Simulation summary

1. low-density a-InGaZnO4 model with ρ = 5.24 g·cm⁻³, O atom (bonded to 2 In and 1 Ga; 2.93 Å from the defect) at interstitial H (charge +1; as a hydroxyl; nearest metals Zn at 2.5 Å, Zn at 2.5 Å, In at 2.8 Å, In at 2.8 Å and Ga at 2.9 Å): HSE06 on r2SCAN geometries (remark: such values missed their lab check; a learned potential made the glass; includes a lasting rearrangement of the glass; the sign means little, as η is near 1) ¹⁷O C_Q 4.81 MHz